DFT results

[HSE06 on r2SCAN+rVV10 geometries] freestanding (100)-oriented HfO2 thin film 2 cation layers thick, cut from the ferroelectric orthorhombic Pca2_1 phase, polar axis [001], no adsorbates (remark: not checked against measurements; the film left that phase as it relaxed, and what it became depends on the search): excess energy per surface area (mean of both faces, relative to the crystal) = 1.296 J/m², energy relative to the bulk monoclinic (P21/c) phase = 1094.4 meV per cation, magnitude of the difference between its faces' vacuum levels = 0.00 eV